Formula	Symmetry	Method	Result
Zr2Ni2AlSb	P-4m2	DFT-PBE	density 6.72 g/cm3; energy relative to competing phases -20 meV per atom; E<sub>coh</sub> per atom 5.36 eV atom⁻¹; DOS(E<sub>F</sub>) 0.03 per eV per atom
SrHPO<sub>4</sub>	P1	r2SCAN+rVV10	magnetic moment 0.0 Bohr magnetons per atom
Rb3Cu2Ti2Cl13	Pmm2	the learned potential PET-MAD, at its own relaxed structure and not DFT's	V<sub>0</sub> (MLIP-relaxed structure) 25.89 A^3/atom; formation energy from a machine learning potential at its own optimized geometries -1.760 eV atom⁻¹; energy relative to competing phases from a machine-learning potential at its own optimized geometries 24 meV per atom
CdZnCl<sub>4</sub> (cadmium zinc chloride)	P2/c	HSE06+D3	calculated minimum direct energy gap 5.28 eV; density 3.93 g/cm3